clean Si(001)-(2×1) whose top two atomic layers are Ge, reaction SiH3CH3(g) → SiH2CH3* + H* (dissociative adsorption) at the two atoms of one dimer (bare Ge and bare Ge), surface cell area 2.36 nm² | transition-state theory on r2SCAN+rVV10 (remark: this method missed its lab check on barriers; a lower path may exist) | log10 of the reaction rate per free site in s⁻¹ from the gas at 1 Torr and 400 °C: 0.6 | log10 of the reaction rate per free site in s⁻¹ from the gas at 1 Torr and 600 °C: 1.0 | log10 of the reaction rate per free site in s⁻¹ from the gas at 1 Torr and 800 °C: 1.3 | log10 of the reaction rate per free site in s⁻¹ from the gas at 1 Torr and 1000 °C: 1.6 | log10[k(400 °C)/s⁻¹], starting from the adsorbed state: 7.7 | log10[k(600 °C)/s⁻¹], starting from the adsorbed state: 8.7
GaN(0001) with NH2 on three of every four top Ga atoms and NH3 on the fourth, with adsorbed AsH3, coverage 0.95 × 10¹⁴ cm⁻², molecular state | ωB97M-V//r2SCAN+rVV10 (remark: not checked against measurements; the slab has an unscreened polarization field) | E_ad (negative values indicate attraction to the surface): -0.24 eV
gas-phase oxidative addition Ru(cod)(CO)2 + H2O → RuH(cod)(OH)(CO)2, cod: 1,5-cyclooctadiene | transition-state theory with Eckart tunneling on r2SCAN-D4//ωB97X-D3(BJ) (remark: the same calculation in ωB97M-V missed its lab check on rates; may be far slower at low pressure) | log10 of the bimolecular rate constant in cm³/(molecule·s) at 100 °C (high-pressure limit): -24.3 | log10 of the bimolecular rate constant in cm³/(molecule·s) at 200 °C (high-pressure limit): -22.2 | log10 of the bimolecular rate constant in cm³/(molecule·s) at 300 °C (high-pressure limit): -20.8 | log10 of the bimolecular rate constant in cm³/(molecule·s) at 400 °C (high-pressure limit): -19.8
Si (space group P63/mmc), hexagonal-diamond structure, in shear on (10-10) along [-12-10], other stresses relaxed | RPBE (remark: the same calculation in r2SCAN missed its lab check) | theoretical strength in shear τ_th (first local maximum of the Cauchy stress): 9.50 GPa
adsorbed Ti(C6H6)2 on the Si-terminated (111) surface of C54-phase TiSi2 at a preadsorbed Si coverage of 8.8 atoms nm⁻², 1.82 nm² surface supercell | optB88-vdW//rev-vdW-DF2 (remark: the same calculation in rev-vdW-DF2 missed its lab check on clean surfaces; the search may have missed a lower arrangement of the layer) | adsorption energy, with more negative values meaning stronger binding: -2.07 eV | adsorption energy difference from the bare surface (positive if weaker): -0.91 eV
near-interface V_O–N complex for SiO2 on Si0.75Ge0.25(001) pseudomorphically strained to Si, z = 0.3 Å into Si0.75Ge0.25, with z = 0 at interface 1 | DFT (r2SCAN) (remark: one site in one model; one charge is only metastable; the defect moves or rebonds away from this site; the same calculation in HSE06 missed its lab check) | thermodynamic charge transition level ε(+1/0) referenced to the Si0.75Ge0.25 valence band maximum: -0.06 eV | thermodynamic charge transition level ε(+1/-1) referenced to the Si0.75Ge0.25 valence band maximum: -0.09 eV
C adatom on Ir(111) precovered with 5.8 N atoms per nm², 1.03 nm² surface supercell | rev-vdW-DF2 | d_min(C–Ir), adsorbate C to surface Ir: 1.92 Å
zinc-blende GaAs (space group F-43m), Ga on As's site next to Si on As's site, charge 0, spin 1/2, about C1 symmetry, nucleus: Ga with 3 As at 2.43 to 2.47 Å and 1 Ga at 2.52 Å, 2.52 Å from the atom with the most spin | DD-PBE0 on HSE06 geometries (remark: sensitive to the k-mesh) | Voronoi atomic spin population ρ: 0.131 electrons
β-silicon carbide, boron–boron defect pair (B_C–B_C), 3C polytype, charge -1, spin 1/2, about C2v symmetry, nucleus: Si with 4 C at 1.88 to 1.89 Å, 4.79 Å from the atom with the most spin, mean of 2 alike | DD-PBE0 on HSE06 geometries (remark: the isotropic part lacks core polarization) | isotropic HFCC of ²⁹Si: -4.25 MHz | ²⁹Si anisotropic hyperfine parameter b (with A∥ = a + 2b): -1.56 MHz
SiO2(101) surface in the α-cristobalite phase with a silanol number of 4.9 OH/nm² (single silanols), etch step (*O)2SiCl2 + HCl(g) → (*O)SiCl3 + *OH (HCl breaking the Si-O back bond; once the site has reacted with 1 HCl), 1.63 nm² supercell | HSE06-D3(BJ)//r2SCAN+rVV10 (remark: r2SCAN+rVV10 missed its lab check on barriers) | E_a (from the adsorbed state): 1.81 eV | transition-state energy relative to the separated reactants: 1.38 eV | backward activation energy E_a,b: 0.67 eV
monoclinic hafnium oxide (space group P2_1/c, No. 14), fluorine–barium defect pair (F_O–Ba_Hf), O site, CN = 3 (Hf), d_avg = 2.08 Å, M = 1 μB (q = +2), 0 μB (q = +1) | r2SCAN + one-dimensional multiphonon theory with HSE06 coupling (remark: one charge would lose its carrier to a band; the host also self-traps holes; from an extrapolated curve; such values missed their lab check badly, and real capture can be far faster) | direct non-radiative multiphonon capture cross-section for holes at 300 K, defect initially in charge state +1: 1e-21 cm²
surface-hydroxylated α-Al2O3(0001) with bridge-bonded OH at an areal density of 15.3 nm⁻², gain peak (mostly the C-O stretch of CO bonded to Ru) in the infrared difference spectrum (after less before, reacting groups only, field normal to the surface, 20 cm-1 line width) of the step Ru(chd)(CO)3 → Ru(chd)(CO)2* + CO (chd = 1,3-cyclohexadiene), 1.4 nm² supercell | r2SCAN+rVV10 (remark: not checked against measurements; the product may have lower forms) | IR intensity gain per cell, expressed as a single line of equal peak height: 9.7 km/mol
gas-phase abstraction by OH from the copper aminoalkoxide Cu(dmap)2, yielding Cu(CH3N(CH3)CH2C(CH3)O)(dmap) and H2O, dmap: 1-dimethylamino-2-propoxide | PW6B95-D3(BJ)//ωB97X-D3(BJ) (remark: the same calculation in ωB97M-V missed its lab check on activation energies; spin-contaminated) | ΔH‡ (298 K, singlet path, vs. separated reactants): -55.2 kJ mol⁻¹
monoclinic gallium oxide, hydrogen–calcium defect pair (H_i–Ca_Ga), charge-state-specific ground-state geometry | hybrid DFT (HSE06) (remark: the supercell may bias an open shell's anisotropy; not checked against measurements) | Fermi level above E_V at which the stable charge state changes between +1 and 0, for a hydrostatic volume change of -1.5%: 0.478 eV | Fermi level above E_V at which the stable charge state changes between +1 and 0, for a hydrostatic volume change of +1.5%: 0.499 eV | defect level E(+1/0) − E_v, (001) biaxial strain of +2%: 0.396 eV | Fermi level above E_V at which the stable charge state changes between +1 and 0, at -1% strain under uniaxial stress along [100]: 0.485 eV | Fermi level above E_V at which the stable charge state changes between +1 and 0, at +1% strain under uniaxial stress along [100]: 0.480 eV
β-Si3N4(0001) with 6.0 NH2 and 6.0 NH per nm², reaction CoCp(CO)2 → Co(C5H5)(CO)* + CO (neutral ligand's displacement), 1.50 nm² cell | r2SCAN+rVV10 (remark: its electronic state is in doubt) | Bader charge on the reacting N atom in the transition state: -1.53 e | Bader charge on the reacting Co atom in the transition state: 0.88 e | Bader charge on the reacting C atom in the transition state: 0.92 e
one V atom on free-standing monolayer 1T-PtS2 with one S vacancy in the upper face | rev-vdW-DF2 on r2SCAN+rVV10 geometries (remark: the same calculation in r2SCAN+rVV10 missed its lab check) | E_TS (through-sheet penetration, free atom = 0): -3.51 eV
an O vacancy near the interface of nitrided SiO2 on 4H-SiC(11-20), 2.6 Å into the amorphous SiO2 from interface 1, at a site bonded to 2 Si, Fermi level at the VBM of 4H-SiC, against O2 molecules | DFT (r2SCAN) (remark: one site in one model; a charge may be bound only by the small cell; not checked against measurements) | formation energy of the +1 charge state: 7.08 eV
Mo(110) (clean surface), surface Mo atom (bonded to 10 Mo, and to W of the adsorbate; level with the adsorbate-free surface's top heavy atom) beside intact adsorbed W(NtBu)2(NMe2)2, adsorption density 0.65 nm⁻² | r2SCAN ΔSCF on r2SCAN+rVV10 geometries (remark: its lab check passed, but had no case like this; partly dissociated, with a bond stretched by over 18%; at best metastable, as a reacted form is lower) | binding energy of the Mo 3d5/2 photoemission line (zero at the Fermi level, calibrated using one measured line): 227.64 eV | Mo 3d5/2 CLS relative to the substrate component: -0.25 eV | Mo 3d5/2 initial-state shift vs. the substrate line: -0.24 eV | final-state component of the Mo 3d5/2 CLS (referenced to the substrate line): -0.01 eV
free-standing (001) slab of monoclinic (P21/c) Hf0.5Zr0.5O2 with 6 cation layers, Hf and Zr in alternate planes, 2×1 cell, bare, doped with 1 Y for Hf and 1 interstitial H per 53 Å² cell, dopants in the outermost cation layer at the face with the lower vacuum level before doping | r2SCAN+rVV10 (remark: not checked against measurements) | layer-resolved mean bond-vector change on doping, cation layer 1 from the higher-E_vac face of the pristine film: 0.01 Å | layer-resolved mean bond-vector change on doping, cation layer 2 from the higher-E_vac face of the pristine film: 0.01 Å | layer-resolved mean bond-vector change on doping, cation layer 3 from the higher-E_vac face of the pristine film: 0.02 Å | layer-resolved mean bond-vector change on doping, cation layer 4 from the higher-E_vac face of the pristine film: 0.06 Å | layer-resolved mean bond-vector change on doping, cation layer 5 from the higher-E_vac face of the pristine film: 0.18 Å | layer-resolved mean bond-vector change on doping, cation layer 6 from the higher-E_vac face of the pristine film: 0.58 Å
(110) face of alpha-PdCl2, reaction Pd(OH)* + Cl* → Pd vacancy + PdCl(OH)(g) at a top Pd atom (originally bonded to 4 Cl), surface unit cell of 1.55 nm² | rev-vdW-DF2//r2SCAN+rVV10 (remark: not checked against measurements; another spin state is close in energy) | E_des of the etch product: 4.62 eV
cubic BN (F-43m) doped with Cd on 3.12% of the B sites (2.7×10²¹ cm⁻³), r2SCAN cell size and shape kept as before doping, periodically spaced neutral dopants, local point group -43m | DFT (r2SCAN) (remark: not checked against measurements) | ⟨d_NN⟩ around Cd: 1.925 Å | Cd offset from the regular lattice position: 0.00 Å | magnetic moment per impurity atom: 1 Bohr magnetons | mean radius R_1 of the replaced atom's first coordination shell in the dopant-free host: 1.563 Å
cubic yttrium oxide (space group Ia-3, No. 206), tin replacing yttrium (Sn_Y), Y site, CN = 6 (O), d_avg = 2.28 Å, M = 0 μB (q = -1), 1 μB (q = -2) | hybrid DFT (HSE06) (remark: one charge is never the lowest (negative U)) | ΔQ (-1/-2): 5.24 amu^½ Å | maximum atomic displacement between charge states -1 and -2: 0.41 Å
Mg solute atom at the [1-10]-axis Σ3 symmetric tilt CSL boundary on the (111) plane of bcc W, area per solute atom of 0.70 nm² | DFT (r2SCAN) (remark: only its sign was checked against measurements) | change in ideal work of separation per segregant atom, Rice-Wang thermodynamic model, segregant at its most favourable site on either fracture surface (negative if embrittling): -1.58 eV | change in work of separation per area, solute in the most favourable surface site on either side of the fracture: -0.36 J/m2
a bilayer of GaSe-type Ga2SSe (Se-Ga-Ga-S from the bottom) on GaSe midway between AbbA BaaB and AbbA CbbC stacking, sites lettered from the bottom, anions in capitals, strained to a common lattice | DFT (LDA) (remark: not checked against measurements) | energy relative to AbbA BaaB stacking: 14.68 meV per unit cell | spacing of the atomic planes bounding the van der Waals gap: 3.262 Å | ΔV (top vacuum − bottom vacuum): -223.0 mV